Calculated properties

Formula	Symmetry	System	Method	Remark	Result
FHHf2	P-4m2	at 6 GPa	DFT (PBE)	doubtful	unit cell dimension c 5.231 Å; average nearest-neighbour interatomic distance 2.013 Å; average Hf-site bond length (4 nearest neighbors) 2.074 Å
BiInSe3	-	freestanding sheet, +1.6% in-plane biaxial strain	PBE+D4	-	E_strained − E_unstrained 4.224 meV per atom; mean normal membrane stress (tension positive) 1.407 N/m
Fe6NiPt	P4/mmm	-2% (001) biaxial strain	DFT (PBEsol)	-	net magnetic moment μ 2.09 μB/atom
Ba4Nb2O9	P63/m	-	GLLB-SC	-	calculated minimum vertical band gap 6.440 eV
antifluorite sodium sulfide	Fm-3m	+1.6% (001) biaxial strain	DFT (r2SCAN)	-	E_strained − E_unstrained 2.115 meV per atom; mean biaxial stress (tension positive) 1.043 GPa
ordered W0.5Mo0.5S2	Pm	-	DFT-LDA	-	hole effective mass mh* harmonically averaged over directions 0.666 m₀
Al3As2Sb	P3m1	+1.5% uniaxial strain along [0001]	PET-MAD-S 1.6 (machine-learned potential)	-	E_strained − E_unstrained 1.954 meV per atom; uniaxial tensile stress (negative in compression) 1.681 GPa
yttrium disilicide	P6/mmm	(0001) biaxial strain, ε∥ = +3%, ε⊥ = 0	PET-OMAD-S (machine-learned potential)	-	E_strained − E_unstrained 21.35 meV per atom; mean biaxial stress (tension positive) 5.846 GPa